Calculated properties

## Zn<sub>2</sub>P<sub>2</sub>O<sub>7</sub> (C2/m, no. 12), on the lattice of Zn2V2O7
PBE results
calculated E<sub>gap</sub>: 2.67 eV

## Cs<sub>2</sub>CaCl<sub>4</sub> (I4/mmm, no. 139), on the lattice of Cs2CrCl4
PBE results
calculated E<sub>gap</sub>: 5.40 eV